DFT results

Compound, System, Theory, Remark, C_Q(¹⁷O) [MHz]
amorphous InGaZnO4 (cooled at 270 K/ps), "O atom (bonded to 3 In; 3.35 Å from the defect) at interstitial H (charge -1; as H on metal; nearest metals In at 1.7 Å, Zn at 3.0 Å, Ga at 3.2 Å, Zn at 3.4 Å and Zn at 3.5 Å)", LAK on r2SCAN geometries, such values missed their lab check; a learned potential made the glass; usually not the lowest form at this charge, 5.05